Calculated properties

formula	space group	case	method	remark	result
monoclinic CaZn2F6	C2/m, #12	electrons in the conduction band	HSE06+SOC	-	thermopower at room temperature for a doping level of 1e+18 cm⁻³ -416 μV K⁻¹; thermopower at room temperature for a doping level of 1e+19 cm⁻³ -224 μV K⁻¹; thermopower at room temperature for a doping level of 1e+20 cm⁻³ -75 μV K⁻¹
cubic Cs2SiF6	Fm-3m, #225	electrons in the conduction band	HSE06+SOC	-	thermopower at room temperature for a doping level of 1e+18 cm⁻³ -409 μV K⁻¹; thermopower at room temperature for a doping level of 1e+19 cm⁻³ -218 μV K⁻¹; thermopower at room temperature for a doping level of 1e+20 cm⁻³ -71 μV K⁻¹
monoclinic Hf(AsO4)F	C2/m, #12	electrons in the conduction band	HSE06+SOC	-	thermopower at room temperature for a doping level of 1e+18 cm⁻³ -522 μV K⁻¹; thermopower at room temperature for a doping level of 1e+19 cm⁻³ -329 μV K⁻¹; thermopower at room temperature for a doping level of 1e+20 cm⁻³ -170 μV K⁻¹; thermopower at room temperature for a doping level of 1e+21 cm⁻³ -69 μV K⁻¹
tetragonal Sr5OS4	I4, #79	p-type conduction	r²SCAN+SOC	-	thermopower at room temperature for a doping level of 1e+18 cm⁻³ 554 μV K⁻¹; thermopower at room temperature for a doping level of 1e+19 cm⁻³ 360 μV K⁻¹; thermopower at room temperature for a doping level of 1e+20 cm⁻³ 186 μV K⁻¹; thermopower at room temperature for a doping level of 1e+21 cm⁻³ 79 μV K⁻¹
tetragonal ordered GaSb0.5As0.5	I-42d, #122	p-type conduction	r²SCAN+SOC	The undoped crystal's own electrons and holes change the coefficient by 10 μV/K or more up to 10¹⁸ per cm³ at 900 K, and the second set's often at heavier doping and lower temperature too. Those values hang on the gap, and on giving electrons and holes the same relaxation time. r2SCAN usually makes a gap too narrow. HSE06 gives these bands a gap of 0.97 eV	thermopower at room temperature for a doping level of 1e+18 cm⁻³ 403 μV K⁻¹; thermopower at room temperature for a doping level of 1e+19 cm⁻³ 219 μV K⁻¹; thermopower at room temperature for a doping level of 1e+20 cm⁻³ 81 μV K⁻¹; thermopower at room temperature for a doping level of 1e+21 cm⁻³ 31 μV K⁻¹
NaBeAs	P63/mmc	holes	r²SCAN+SOC	-	thermopower at room temperature for a doping level of 1e+18 cm⁻³ 457 μV K⁻¹; thermopower at room temperature for a doping level of 1e+19 cm⁻³ 265 μV K⁻¹; thermopower at room temperature for a doping level of 1e+20 cm⁻³ 113 μV K⁻¹; thermopower at room temperature for a doping level of 1e+21 cm⁻³ 47 μV K⁻¹
hexagonal HgO	-	p-type conduction	r²SCAN+SOC	-	thermopower at room temperature for a doping level of 1e+18 cm⁻³ 678 μV K⁻¹; thermopower at room temperature for a doping level of 1e+19 cm⁻³ 480 μV K⁻¹; thermopower at room temperature for a doping level of 1e+20 cm⁻³ 287 μV K⁻¹; thermopower at room temperature for a doping level of 1e+21 cm⁻³ 126 μV K⁻¹
tetragonal SrGaAlS4	P4/nbm, #125	electrons in the conduction band	r²SCAN+SOC	-	thermopower at room temperature for a doping level of 1e+18 cm⁻³ -384 μV K⁻¹; thermopower at room temperature for a doping level of 1e+19 cm⁻³ -195 μV K⁻¹; thermopower at room temperature for a doping level of 1e+20 cm⁻³ -59 μV K⁻¹
monoclinic KSeO2F	P21/m, #11	p-type conduction	r²SCAN+SOC	-	thermopower at room temperature for a doping level of 1e+18 cm⁻³ 702 μV K⁻¹; thermopower at room temperature for a doping level of 1e+19 cm⁻³ 504 μV K⁻¹; thermopower at room temperature for a doping level of 1e+20 cm⁻³ 307 μV K⁻¹; thermopower at room temperature for a doping level of 1e+21 cm⁻³ 127 μV K⁻¹
cubic YSc3O6	Ia-3, #206	electrons in the conduction band	r²SCAN+SOC	-	thermopower at room temperature for a doping level of 1e+18 cm⁻³ -503 μV K⁻¹; thermopower at room temperature for a doping level of 1e+19 cm⁻³ -307 μV K⁻¹; thermopower at room temperature for a doping level of 1e+20 cm⁻³ -131 μV K⁻¹; thermopower at room temperature for a doping level of 1e+21 cm⁻³ -36 μV K⁻¹
hexagonal SmMgTl	P-62m, #189	electrons in the conduction band	hybrid DFT (HSE06)	-	thermopower at room temperature for a doping level of 1e+18 cm⁻³ -14 μV K⁻¹; thermopower at room temperature for a doping level of 1e+19 cm⁻³ -14 μV K⁻¹; thermopower at room temperature for a doping level of 1e+20 cm⁻³ -14 μV K⁻¹; thermopower at room temperature for a doping level of 1e+21 cm⁻³ -20 μV K⁻¹
orthorhombic CsTcO4	Pnma, #62	p-type conduction	HSE06+SOC	The holes are so heavy that they may hop rather than move in bands, which the calculation assumes	thermopower at room temperature for a doping level of 1e+18 cm⁻³ 797 μV K⁻¹; thermopower at room temperature for a doping level of 1e+19 cm⁻³ 599 μV K⁻¹; thermopower at room temperature for a doping level of 1e+20 cm⁻³ 401 μV K⁻¹; thermopower at room temperature for a doping level of 1e+21 cm⁻³ 209 μV K⁻¹